Calculated properties

NaBTiO4 in I-4, no. 82 / MACE-MPA-0 (machine-learned potential) / volume: 13.1 Å³ per atom
Rb2Bi2O5 in P1, no. 1 / DFT-PBEsol (remark: doubtful: a reported test of magnetic order or of stability may not show what is said of it) / volume: 20.8 Å³ per atom